According to DFT-r2SCAN, the In_Zn defect (next to 1 Se and 3 Te) in Zn3HgSeTe3 (Amm2) (1/12 substitution) has a lattice constant a of 4.352 Å, a lattice constant b of 8.749 Å, a lattice constant c of 12.34 Å, a mean distance from the doped site to its 4 nearest neighbours of 2.829 Å and a change in volume per atom of 2.230 %. According to DFT-r2SCAN, the Sb_Te defect (site 2 of 2) in In3Y2LaTe6 (C2/m) (1/18 substitution) has a lattice constant a of 7.769 Å, a lattice constant b of 13.44 Å, a lattice constant c of 8.396 Å, a mean distance from the doped site to its 6 nearest neighbours of 3.151 Å and a change in volume per atom of -1.336 %. In the lab, Nb3Ge (Pm-3n) shows a = 5.168 Å (cubic, X-ray diffraction) and a density of 8.47 g/cm³ (β-W type, X-ray density). At the DFT-r2SCAN level, A15 Nb3Ge shows a lattice constant a of 5.145 Å, a density of 8.569 g/cm³, a mean distance to the nearest neighbour of 2.648 Å and a mean distance from Ge to its 12 nearest neighbours of 2.876 Å. At the r2SCAN+D3(BJ) level, Al substituting for As in Sb2AsS2 (C2/m) (1 in 6) shows a lattice constant a of 10.99 Å, a lattice constant b of 3.987 Å, a lattice constant c of 12.29 Å, a mean distance from the doped site to its 3 nearest neighbours of 2.514 Å and a change in volume per atom of -0.634 %. According to DFT-HSE06, HgZrS2 (R-3m) has a lattice constant a of 3.663 Å, a lattice constant c of 28.69 Å, a density of 5.317 g/cm³, a mean distance to the nearest neighbour of 2.836 Å and a shortest distance between two atoms of 2.560 Å. At the DFT-r2SCAN level, the Hg_In defect (site 1 of 2) in In3Pd12Pt (P4/mmm) (1/6 substitution) shows a lattice constant a of 3.961 Å, a lattice constant c of 16.03 Å, a mean distance from the doped site to its 12 nearest neighbours of 2.839 Å and a change in volume per atom of 0.151 %. In experiments on IrV (P4/mmm), a = 2.74, c = 3.68 Å (tetragonally distorted CsCl type). According to DFT-PBEsol, L10 IrV (P4/mmm) has a lattice constant a of 2.718 Å and a lattice constant c of 3.641 Å. At the DFT-r2SCAN level, the Ga_Nb defect (12-fold site) in Nb5Te4 (I4/m) (1/25 substitution) shows a lattice constant a of 10.41 Å, a lattice constant c of 3.980 Å and a change in volume per atom of 8.034 %. According to DFT-r2SCAN, a nanosheet of Zr12PS19Te4 has a lattice constant a of 12.94 Å, a lattice constant b of 22.41 Å and a height between the outermost atoms of 3.409 Å. At the r2SCAN+D3(BJ) level, P substituting for S (site 7 of 7) in Ta2W2S7Se (Cm) (1 in 21) shows a lattice constant a of 15.46 Å, a lattice constant b of 3.265 Å, a lattice constant c of 11.32 Å, a mean distance from the doped site to its 3 nearest neighbours of 2.417 Å and a change in volume per atom of -0.158 %. According to DFT-r2SCAN, RhBa2 (P-3m1) has a lattice constant a of 4.505 Å, a lattice constant c of 7.453 Å, a density of 4.786 g/cm³, a mean distance to the nearest neighbour of 3.055 Å and a shortest distance between two atoms of 3.055 Å. According to DFT-r2SCAN, the Cu_Si defect in gamma-Nb5Si3 (1/12 substitution) has a lattice constant a of 7.540 Å, a lattice constant c of 5.244 Å, a mean distance from the doped site to its 11 nearest neighbours of 2.749 Å and a change in volume per atom of -0.099 %. According to r2SCAN+D3(BJ), the Ti_Zr defect in CdI2-type ZrTe2 (1/9 substitution) has a lattice constant a of 3.960 Å, a lattice constant c of 6.707 Å, a mean distance from the doped site to its 6 nearest neighbours of 2.805 Å and a change in volume per atom of -1.305 %. According to DFT-r2SCAN, Cu substituting for Ru in Ta2CrRu (Fm-3m) (1 in 8) has a lattice constant a of 6.230 Å, a mean distance from the doped site to its 8 nearest neighbours of 2.680 Å and a change in volume per atom of -0.306 %. At the DFT-r2SCAN level, the Sr_K defect (site 2 of 3) in Au2K3RbP2 (Pm) (1/12 substitution) shows a lattice constant a of 6.131 Å, a lattice constant b of 6.168 Å, a lattice constant c of 6.228 Å, a mean distance from the doped site to its 15 nearest neighbours of 3.674 Å and a change in volume per atom of -1.748 %. According to r2SCAN+rVV10, the Ni_S defect (site 3 of 3) in TiS3 (P2_1/m) (1/24 substitution) has a lattice constant a of 4.978 Å, a lattice constant b of 3.391 Å, a lattice constant c of 8.820 Å, a mean distance from the doped site to its 4 nearest neighbours of 2.588 Å and a change in volume per atom of -0.668 %.